[rev-vdW-DF2] AlBr₂I (No. 12): calculated band gap = 2.77 eV
[SevenNet-l3i5 (machine-learned potential)] NiMoNb₂Ti₂ (No. 99): volume = 16.1 Å³ per atom
[PBEsol+SOC] cubic perovskite BaMoO3 (Pm-3m): density of states within about 0.2 eV of the Fermi level = 0.382 states/eV per atom
[PET-OMat-S (machine-learned potential)] Al₄AuSc₂Ge₂ (No. 139): bulk modulus = 81 GPa
[rVV10] Ga3Al5As3Sb5 (R3m) (remark: doubtful: it includes the strain energy of another functional's geometry): formation energy = -0.21 eV per atom
[GGA-PBEsol] K6Fe2O5 (Cm) (remark: doubtful): electron effective mass = 1.84 electron masses
[PET-OMat-S (machine-learned potential)] InV₄C₂As (No. 187): shear modulus (Hill average) = 106.3 GPa, Young's modulus (Hill average) = 261.3 GPa, elastic constant C11 = 283.9 GPa, elastic constant C12 = 88.04 GPa, elastic constant C13 = 101.7 GPa, elastic constant C33 = 296.0 GPa
[PET-OMat-S (machine-learned potential)] CrTa₂TiN₄ (No. 160): formation energy = -1.02 eV per atom
[PET-OMAD-S (machine-learned potential)] Cd₄MgLi₃ (No. 115): formation energy = -0.25 eV per atom
[SevenNet-0 (machine-learned potential)] Ni₂N (dinickel nitride) (No. 60) (remark: doubtful: it relaxed to a cell whose proportions differ from the given one's by over 8%): volume = 9.4 Å³ per atom
[MGGAC] quartz-type germanium dioxide, -3% [0001] uniaxial strain: electron effective mass = 0.42 electron masses
[r²SCAN] AlAg (No. 191), at the lattice parameters of AgIn (remark: doubtful): density of states within about 0.2 eV of the Fermi level = 0.366 states/eV per atom
[MACE-MPA-0 (machine-learned potential)] V4Ni3 (P6/mmm): elastic constant C44 = 65.77 GPa, Poisson's ratio (Hill average) = 0.290, longitudinal speed of sound in a polycrystal = 6.181 km/s, transverse speed of sound in a polycrystal = 3.361 km/s, elastic Debye temperature = 485.3 K
[r2SCAN+D4+SOC] NaCs₂NF₆ (No. 225), under 3 GPa: volume = 14.7 Å³ per atom
[HISS] ordered ScHf₀.₅Zr₁.₅Zn₃ (No. 107), (001) plane strained biaxially by +2%: density of states within about 0.4 eV of the Fermi level = 0.479 states/eV per atom
[LDA] Ag2InGaSe4 (P-3m1) (remark: doubtful: it includes the strain energy of another functional's geometry): formation energy = -0.20 eV per atom
[GGA-PBEsol] Bi₂FeTb₆ (No. 189) (remark: doubtful): density = 9.930 g/cm³, mean distance to the nearest neighbour = 3.042 Å, lattice constant a = 8.208 Å, lattice constant c = 4.091 Å, mean distance from the Tb site to its first shell of neighbours = 3.318 Å
[r²SCAN] Ga4SbSe3 (I4/mmm): formation energy = -0.31 eV per atom
[GGA-PBEsol] Ti4C2SnPb (P2/m): volume = 15.0 Å³ per atom
[mBEEF] Pb₂Pd₂Nd (No. 139) (remark: not the ground state): largest spin moment on one atom = 3.325 μB
[HSE] CdRuBa₂N (No. 123): density of states within about 0.2 eV of the Fermi level = 0.486 states/eV per atom, shear modulus (Hill average) = 29.64 GPa, Young's modulus (Hill average) = 75.86 GPa, elastic constant C11 = 92.54 GPa, elastic constant C12 = 11.52 GPa, elastic constant C13 = 27.07 GPa
[PET-OMat-S (machine-learned potential)] Ni₃Fe₄Pt (No. 5), +1.5% [100] uniaxial strain: energy relative to the unstrained cell = 1.771 meV/atom, uniaxial stress, positive in tension = 3.051 GPa
[PBE0-1/3] ErSeBr (No. 59) (remark: not the ground state): calculated band gap = 4.37 eV
[HSE06+D3] SiHF3 (P63), at 8 GPa: calculated band gap = 10.55 eV